{"formula": "MgCd₂ZnSSe₃", "sg": "Pm", "xc": "PET-OMAD-S (machine-learned potential)", "compression modulus [GPa]": 53}
{"formula": "Hg2BrI", "sg": "P42cm", "case": "on the lattice of Au2BrI", "xc": "HSE06+D3(BJ)", "remark": "doubtful: it relaxed to a cell whose proportions differ from the given one's by over 8%", "lowest q = 0 optical phonon frequency ν_opt (minus sign if imaginary) [cm^-1]": -85.84}
{"formula": "Cs₂SCl₄Br₂", "sg": "I4/mmm", "xc": "WC", "lowest q = 0 optical phonon frequency ν_opt (minus sign if imaginary) [cm^-1]": 45.76}
{"formula": "Ag₅Pb intermetallic", "sg": "R32", "xc": "EAM (force field)", "lowest q = 0 optical phonon frequency ν_opt (minus sign if imaginary) [cm^-1]": 45.28}
{"formula": "FeCuC₅N₆O", "sg": "I4mm", "case": "+1.2% biaxial strain parallel to (001)", "xc": "DFT (PBEsol)", "magnetization M [μB/atom]": 0.07}
{"formula": "Na2PtI6", "sg": "R-3", "case": "+3% uniaxial strain along [11-20], other dimensions held", "xc": "rVV10", "remark": "without LO-TO splitting", "highest optical phonon frequency at Γ [cm^-1]": 162}
{"formula": "RbK₂OCl", "sg": "P4/mbm", "xc": "DFT (PBEsol)", "effective mass of electrons [m₀]": 0.38}
{"formula": "potassium titanium ruthenium oxide (K₂TiRuO₆)", "sg": "Fm-3m", "xc": "OFR2", "electronic density of states near the Fermi level (within about 0.2 eV) [states/eV per atom]": 0.457}